| formula | space group | system | experiment | method | result |
|---|---|---|---|---|---|
| GaZn$_{2}$O$_{2}$N | P6$_{3}$mc | temperature: 300 | - | Boltzmann equation in PET-MAD, on a structure that the potential relaxed and DFT didn't | wave-like tunneling fraction of κ$_{L}$ at room temperature from the Boltzmann transport equation with a machine learning potential 0.23 %; four-phonon scattering fraction for heat-carrying phonons at room temperature (BTE, MLIP) 9.7 %; phonon mean free path at 50% cumulative lattice thermal conductivity at room temperature (BTE, machine-learning potential) 235.0 nm; MLIP lattice thermal conductivity in the a direction at room temperature from the phonon BTE 54.33 W/mK; MLIP-BTE κ$_{l}$ ∥ b at room temperature 54.33 W/mK; c-axis phonon thermal conductivity κ$_{ph}$ at room temperature (Boltzmann transport equation, MLFF) 43.75 W/mK |
| Nb$_{4}$C$_{3}$N | R$\bar{3}$m | - | - | r2SCAN | V/N 11.2 A^3/atom |
| LiF | P63/mmc | - | LiF (Fm-3m): electronic permittivity = 1.9 (from n squared) | r2SCAN | ε$_{inf}$ 1.86; minimum optical phonon frequency at q = 0 248 cm^-1; highest Γ-point phonon frequency including LO–TO splitting 681 cm^-1; mean wavenumber of the polar vibrational modes 317 cm^-1 |
| ordered Sn$_{0.125}$Ge$_{0.875}$B$_{3}$ | Cm | - | - | HSE06 | calculated energy band gap 1.76 eV |